Simulation summary

Calculations on a V_I⁰ center in AgC₄NH₃I (No. 2) (60-atom simulation cell, with respect to the elemental phases) with r2SCAN+D3(BJ) yield an E_form of 3.13 eV.
Calculations on a Nᵢ⁰ center in NbWMn₄ (No. 216) (24-atom simulation cell, with respect to the elemental phases) with PET-OMat-S (machine-learned potential) yield an E_form of 0.23 eV.
With DFT-PBEsol, we obtain for a Ge_S⁰ center (next to 1 Cr, 1 Cu and 2 Ge) in CuCrGeS₄ (No. 12) (28-atom simulation cell, with respect to the elemental phases) (remark: doubtful: it relaxed to a cell whose proportions differ from the given one's by over 8%) an E_form of 2.34 eV.
Calculations on a V_Fe⁰ center in MnFeAl₂ (No. 63) (32-atom simulation cell, with respect to the elemental phases) with DFT-PBEsol yield an E_form of 1.33 eV.